Calculated properties

## trigonal WMoSe$_{2}$Te$_{2}$ (P3m1), at 1 GPa
HSE06@PBE results
calculated band gap: 0.92 eV

## orthorhombic Sr$_{2}$SnTiO$_{6}$ (Pmm2)
HSEsol results
calculated band gap: 3.82 eV

## orthorhombic BiTaSe$_{4}$ (Cmmm)
hybrid DFT (HSE06) results
calculated band gap: 0.00 eV

## gaspéite (NiCO$_{3}$)
LAK results
calculated band gap: 3.33 eV

## pyrite-type PtP2 (Pa-3), -1.5% biaxial strain in the (001) plane
HSE06@PBE results
calculated band gap: 1.73 eV

## orthorhombic SnGeSe$_{2}$ (Pmn2$_{1}$)
rVV10 results
calculated band gap: 0.53 eV

## monoclinic ZrSiN$_{2}$O (Cc)
DFT-PBEsol results
calculated band gap: 3.36 eV

## WSe$_{2}$, 2D sheet
LAK results
calculated band gap: 1.63 eV

## orthorhombic FeSe$_{2}$, +1.5% uniaxial strain parallel to [001]
GW (G₀W₀@PBE) results
remark: doubtful
calculated band gap: 0.54 eV
measured: unstrained FeSe2 (orthorhombic, Pnnm): band gap = 1.0 eV

## monoclinic MgZn$_{7}$O$_{8}$ (Pm), -1.5% uniaxial strain parallel to [001]
hybrid DFT (HSE06) results
calculated band gap: 2.67 eV

## monoclinic TaMoS$_{4}$ (C2/m), +1.5% uniaxial strain parallel to [010]
PBE+D3(BJ) results
calculated band gap: 0.00 eV

## CdTe5 (Pmna), +1% uniaxial strain along [010], other dimensions held
r2SCAN+D3(BJ)-ATM results
calculated band gap: 0.00 eV